According to RPBE, a neutral N vacancy (2-fold site) in Na2LiN3O6 [Cm] (24-atom cell, from the pure elements) (remark: doubtful: it includes the strain energy of another functional's geometry) has a formation energy of 1.08 eV.

At the DFT (PBE) level, the neutral Ge vacancy (VGe) (site 2 of 3) in trigonal SnSi₃CGe₃ [#156] (32-atom cell, chemical potentials of the pure elements) (remark: doubtful: it includes the strain energy of another functional's geometry) shows a formation energy of 2.19 eV.

According to r2SCAN+rVV10, a neutral Pd-on-Pb antisite in Pb2Pd3As [R-3m] (24-atom cell, from the pure elements) has a formation energy of 0.07 eV.

At the PBE+D3(BJ) level, the neutral La vacancy (VLa) in rhombohedral CsLaS₂ [#166] (biaxially strained by +2% in the (0001) plane (ordered-cell indices), supercell of 28 atoms, chemical potentials of the pure elements) (remark: doubtful: it includes the strain energy of another functional's geometry) shows a formation energy of 10.22 eV.

At the DFT (PBEsol) level, a neutral O interstitial in Na6HgSb [P-6m2] (24-atom cell, from the pure elements) shows a formation energy of -3.64 eV.

According to DFT (PBEsol), neutral H at an interstitial site (Hᵢ) in rock-salt tin monophosphide [#225] (32-atom cell, chemical potentials of the pure elements) (remark: doubtful) has a formation energy of 0.84 eV.

According to SevenNet-0+D3(BJ) (machine-learned potential), a neutral Zn-on-Mg antisite (site 2 of 2) in MgZnO2 [P3m1] (32-atom cell, from the pure elements) has a formation energy of 2.48 eV.

According to PBE+D4, the neutral Al vacancy (VAl) (site 3 of 3) in rhombohedral InAl₃O₆ [#146] (40-atom cell, chemical potentials of the pure elements) (remark: doubtful: it includes the strain energy of another functional's geometry) has a formation energy of 11.85 eV.